DFT results

missing oxygen atom in an amorphous InGaZnO4 network quenched at 270 K/ps, 168-atom supercell, sample 7, E_F at the CBM, referenced to ½O2 / HSE06 (relaxed in HSE06) (remark: a learned potential made the glass; not checked against measurements) / E_f at the most stable site (q = 0) 2.52 eV